Calculated properties

compound; symmetry; system; functional; surface energy [J/m²]
orthorhombic BaVS3; -; (010) surface plane, 22.8 Å film; CHGNet 0.3.0 (machine-learned potential); 0.09
Ca3Ag2; P4/mbm; (100) surface, 4.0 Å film; PET-OMAD-S (machine-learned potential); 0.66